With HSE, we obtain for a Re atom occupying a Mg lattice site in orthorhombic ordered Mg0.5Zn0.5O [Pmc2_1, no. 26] (ordered alloy, chemical potentials referenced to the elemental phases) (remark: a hybrid suits this metal reservoir poorly; not checked against measurements) a defect formation energy E^f for a mid-gap Fermi level of 5.00 eV, a favored charge state for the Fermi level at the gap center of 3 e, a defect formation energy ΔHD,q (q = +4, EF = EV) of -1.49 eV, a defect formation energy ΔHD,q (q = +3, EF = EV) of -0.80 eV, a defect formation energy ΔHD,q (q = +2, EF = EV) of 1.25 eV and a defect formation energy ΔHD,q (q = +1, EF = EV) of 4.42 eV.

With rev-vdW-DF2//r2SCAN+rVV10, we obtain for the removal of one surface atom as H2O(g) on reconstructed (101) surface of α-cristobalite SiO2 with NH2, with 2.5 HF per nm² adsorbed (surface area of 1.63 nm² per cell) (remark: not checked against measurements; an upper bound; the surface is metastable, as it has a lower form) a lowest-energy removal cost among the sites examined, any ligands taken off the surface of 5.11 eV.

With HISS, we obtain for an O vacancy near the interface of an amorphous HfO2 layer on a MoS2 monolayer (site with bonds to 4 Hf in the amorphous HfO2 layer, 3.0 Å from interface 2, EF at the top of the monolayer MoS2 valence band, with respect to O2 molecules) (remark: one site in one model; not checked against measurements) a formation energy of the +1 charge state of 3.70 eV and a formation energy of the 0 charge state of 6.71 eV.

With r2SCAN with semicore states, we obtain for a Ga atom (bonded to 4 O at 1.80 to 1.91 Å) in Ga2O3 in the amorphous phase (pristine, quenched model 6) (remark: such values missed their lab check; a learned potential made the glass) a NQCC C_Q for Ga-71 of -19.9 MHz.

Calculations on a Zn atom (bonded to 2 C, and to N of the surface) of intact adsorbed ZnEt2 on β-Si3N4(10-10) termination carrying 4.5 NH2 + 4.5 NH per nm² (adsorbed at a surface density of 0.76 × 10¹⁴ per cm²) with r2SCAN ΔSCF on r2SCAN+rVV10 geometries (remark: not checked against measurements) yield a core-level shift ΔEB of Zn 2p3/2 referenced to Zn bonded to 2 C in isolated DEZ molecules of -2.76 eV, an initial-state part of the Zn 2p3/2 shift (relative to Zn bonded to 2 C in gaseous ZnEt2) of -1.57 eV and a final-state (screening) part of the Zn 2p3/2 shift (relative to Zn bonded to 2 C in gaseous ZnEt2) of -1.19 eV.

Calculations on an O atom (bonded to 2 In and 2 Zn; 3.67 Å from the defect) at interstitial H (charge -1; as a hydroxyl; nearest metals Zn at 2.2 Å, In at 2.4 Å, Zn at 2.4 Å, Zn at 2.7 Å and Zn at 3.0 Å) in amorphous In-Ga-Zn oxide (In:Ga:Zn = 1:1:2) with HSE06 on r2SCAN geometries (remark: such values missed their lab check; a learned potential made the glass; it may ionize in a larger cell; metals trap two of the electrons, and in HSE06 such forms are almost never as stable as charge +1; the sign means little, as η is near 1) yield an electric quadrupole coupling constant C_Q of the O-17 nucleus of -2.83 MHz.

Calculations on the etch step *NH2 + *NH → *N + NH3(g) (NH3 forming from NH2 and a neighbouring NH; once the site has reacted with 3 HCl) on clean ZrN(100) surface (surface area of 1.36 nm² per cell) with r2SCAN+rVV10 (remark: not checked against measurements; its electronic state is in doubt; the initial surface may have a lower form) yield a ΔE_rxn including desorption of the products of 0.69 eV and a ΔE_rxn (to adsorbed products) of -0.69 eV.

With DD-PBE0 on HSE06 geometries, we obtain for the C–Si complex (C(O)–Si(Al)) in alpha-Al2O3 (charge 0, spin 1/2, about C1 symmetry, nucleus: O with 3 Al at 1.88 to 1.98 Å and 1 Si at 1.92 Å, 2.66 Å from the atom with the most spin) an isotropic ¹⁷O hyperfine constant A_iso of -11.0 MHz, a ¹⁷O dipolar hyperfine coupling T (A∥ = a_iso + 2T) of -3.87 MHz, an electric quadrupole interaction constant eQV_zz/h of O-17 of 3.09 MHz and a spin-up minus spin-down electron count in the atom's Voronoi cell of 0.023 electrons.